First-principles data

According to PBEsol on rescaled r2SCAN geometries, a free-standing 1.83 nm thick (001) film of ZrSi2 in Cmcm (10 atomic layers) (remark: not checked against measurements) has a per-atom excess energy E_exc vs. bulk (0 K) of 0.190 eV/atom and an excess energy per unit nominal surface area at 0 K of 1.69 J m⁻².